r²SCAN run on Ti2Mo4CoAl in R-3m finished: maximum on-site magnetic moment = 1.56 μ_B, spontaneous magnetization = 0.00 T, abs((N_↑ − N_↓)/(N_↑ + N_↓)) at EF = 0.00 %, lowest energy among non-FM spin configurations, referenced to FM = -4 meV per magnetic atom